| Crystal | Symmetry | Case | Theory | Result |
|---|---|---|---|---|
| iron silicide (Fe2Si3) | #164 | Al dopant on a Fe site (Al(Fe)), 1 in 18 | r²SCAN | lattice constant a 3.828 Å; lattice constant c 4.653 Å; mean distance from the doped site to its 11 nearest neighbours 2.529 Å; change in volume per atom 1.490 % |
| YTa2Ni9 | R-3m | - | r²SCAN | lattice constant a 4.772 Å; lattice constant c 23.32 Å |
| AlB2-type VB2 | P6/mmm | La substituting for V, 1 in 8 | r²SCAN | lattice constant a 3.035 Å; lattice constant c 3.244 Å; mean distance from the doped site to its 12 nearest neighbours 2.516 Å; change in volume per atom 11.29 % |
| zirconium tin sulfide (Zr4SnS8) | #166 | Ta dopant on a Zr site (Ta(Zr)) (site 1 of 2), 1 in 8 | r²SCAN | lattice constant a 7.215 Å; lattice constant c 20.51 Å; mean distance from the doped site to its 6 nearest neighbours 2.517 Å; change in volume per atom -2.000 % |